Computed values

With PBE0-D3(BJ)//ωB97X-D3(BJ), we obtain for the gas-phase dissociation CHF2O → CHF2 + O (parent molecule: difluoromethoxy radical) (remark: not checked against measurements) a bond dissociation energy at 0 K of 4.26 eV. Calculations on the reaction GeCl4(g) → GeCl3* + Cl* (dissociative adsorption) at neighbouring atoms of two dimers in one row (bare Ge and bare Ge) on otherwise H-terminated Si(001)-(2×1) (2.36 nm² simulation cell) with RPBE//r²SCAN+rVV10 (remark: not checked against measurements) yield an adsorption energy before reaction (negative if bound) of 0.22 eV and a reaction energy (from the separated reactants to the product) of -1.70 eV.